compound	system	functional	remark	ground-state intrinsic atomic orbital (IAO) charge on the oxygen atom [e]
amorphous ZrO2 film on amorphous Al2O3	O atom (bonded to 3 Zr at 2.02 to 2.15 Å; 2.8 Å from the defect's centre; 4.3 Å into the amorphous ZrO2 from the interface) at an O vacancy (charge +2; 5.6 Å into the amorphous ZrO2 from the interface) in a stack	HSE06 hybrid DFT	one small model of the interface; includes a wider rearrangement of the stack	-0.77
SiO2 over Si3N4	O atom (bonded to 1 Si at 1.66 Å and 1 As at 1.80 Å with an angle of 115°; bonded to the added As; 1.0 Å into the amorphous Si3N4 from the interface) at a Si dangling bond (backed by two N and one O) with As in place of the Si (charge 0; 0.4 Å into the amorphous Si3N4 from the interface) in a stack	HSE06 hybrid DFT	one small model of the interface	-0.86
amorphous HfO2 film on amorphous In3GaZn2O8	O atom (bonded to 2 Zn at 1.99 to 2.04 Å, 1 Hf at 2.12 Å and 1 In at 2.22 Å; 2.8 Å from the defect's centre; 1.1 Å into the amorphous In3GaZn2O8 from the interface) at an O vacancy with added NH (charge 0; 0.1 Å into the amorphous In3GaZn2O8 from the interface) in a stack	HSE06 hybrid DFT	one small model of the interface; a lower structure may be missing	-1.06
Si(001)–HfO2 interface	O atom (bonded to 3 Hf at 2.03 to 2.27 Å; 4.6 Å from the defect's centre; 3.3 Å into the amorphous HfO2 from the interface) at an O vacancy with added H (charge +1; 1.7 Å into the amorphous HfO2 from the interface) in a stack	HSE06 hybrid DFT	one small model of the interface; atoms move off their sites; the passivant doesn't stay bonded at the defect	-0.80
amorphous La2O3 film on amorphous HfO2	O atom (bonded to 4 La at 2.30 to 3.02 Å; 2.8 Å from the defect's centre; 3.0 Å into the amorphous La2O3 from the interface) at an O vacancy (charge 0; 3.5 Å into the amorphous La2O3 from the interface) in a stack	HSE06 hybrid DFT	one small model of the interface; includes a wider rearrangement of the stack; atoms move off their sites; the atoms were relaxed in a higher electronic state	-0.71